threefold vacancy beside Ta and Sc in HfO2 at Δμ(O) = −1.6 eV; HSE06 hybrid DFT; depth of the first electron: 1.98 eV; correlation energy U: 0.135 eV; binding energy: 0.602 eV